First-principles data

[TPSS] ordered Hf0.5Ti0.5O2 (I4_1md) (remark: doubtful): electron effective mass m* = 1.34 m0
[vdW-DF-cx] Ni3Rb2S4 (Fmmm): electron effective mass m* = 1.13 m0
[PBEsol] ordered Sc0.4In0.2Al0.4N (I4/mmm), uniaxial strain ε = -1% along [001]: electron effective mass m* = 0.28 m0
[GLLB-SC] ordered Cd0.5Zn0.5S0.75Se0.25 (P3m1): electron effective mass m* = 0.16 m0
[PBEsol] ordered Mg0.5Zn0.5O (P3m1) (remark: doubtful: the differences between the cells may be largely numerical noise or rounding): electron effective mass m* = 0.25 m0
[r2SCAN] ScLaO3 (P3m1): electron effective mass m* = 1.03 m0
[PBEsol] Al2GaYN4 (P-42m), uniaxial strain ε = -0.5% along [001]: electron effective mass m* = 0.23 m0
[PBE] MgCaF4 (Cmc2_1), 4 GPa: electron effective mass m* = 0.62 m0